First-principles data

## La₄Au₃Ag intermetallic in Pm, substitutional Cd on the Ag site, 1/4 substitution
MACE-MPA-0 (machine-learned potential) results
substitution energy E_sub: 0.1 eV

## scandium hafnium nitride (Sc₅Hf₃N₈) in R-3m, substitutional C on the N site (next to 2 Hf and 4 Sc), 1/16 substitution
HSE results
remark: doubtful: it includes the strain energy of another functional's geometry
substitution energy E_sub: 2.0 eV

## hexagonal gallium(III) sulfide in P6₁, substitutional Se on the S site (site 1 of 3), 1/18 substitution
GGA-PBEsol results
substitution energy E_sub: 0.3 eV

## ZrPtGa intermetallic in P-62c, substitutional Hf on the Zr site, 1/12 substitution
HSE results
substitution energy E_sub: 0.1 eV

## V₂Au₃ intermetallic in P4/nmm, substitutional Cu on the Au site (site 2 of 3), 1/24 substitution
MACE-MPA-0 (machine-learned potential) results
remark: not the ground state
substitution energy E_sub: 0.2 eV

## ordered ZnSe₀.₇₅Te₀.₂₅ in Pmm2, substitutional Sb on the Te site, 1/4 substitution
SevenNet-l3i5+D3(BJ) (machine-learned potential) results
remark: doubtful: it relaxed to a cell whose proportions differ from the given one's by over 8%
substitution energy E_sub: 1.0 eV

## lead tin sulfide (PbSnS₂) in R-3m, substitutional Sb on the Sn site, 1/7 substitution
MS-PBEl results
remark: doubtful: it includes the strain energy of another functional's geometry
substitution energy E_sub: 1.2 eV

## α-silicon nitride, substitutional Se on the Si site (site 1 of 2), 1/12 substitution
DFT-LDA results
remark: doubtful: it includes the strain energy of another functional's geometry
substitution energy E_sub: 7.7 eV

## A15 Nb₃Au, substitutional Mo on the Au site, 1/8 substitution
AM05 results
remark: doubtful: it includes the strain energy of another functional's geometry
substitution energy E_sub: 0.0 eV

## TiS₃ (titanium trisulfide) in P2₁/m, substitutional La on the Ti site, 1/8 substitution
SevenNet-l3i5+D3(BJ) (machine-learned potential) results
substitution energy E_sub: -0.6 eV

## eulytine (bismuth orthosilicate), substitutional Pt on the Bi site, 1/8 substitution
r²SCAN results
substitution energy E_sub: 4.5 eV

## trirutile MgBi₂O₆, substitutional Cr on the Bi site, 1/8 substitution
HSE results
remark: doubtful: it includes the strain energy of another functional's geometry
substitution energy E_sub: -1.5 eV